First-principles data

We ran rev-vdW-DF2 on SiCl$_{2}$OC(CH$_{3}$)(CHC(CH$_{3}$)(O)) adsorption on Ni/Si-terminated NiSi(111) (remark: the surface itself rearranges) and found that its minimum adsorbate–surface C–Si distance is 1.95 Å, its minimum adsorbate–surface O–Si distance is 1.75 Å, its minimum adsorbate–surface O–Ni distance is 2.07 Å, its minimum adsorbate–surface Si–Ni distance is 2.23 Å, its d$_{max}$(C-C) within the adsorbate is 1.57 Å and its maximum C–O bond distance in the adsorbate is 1.51 Å.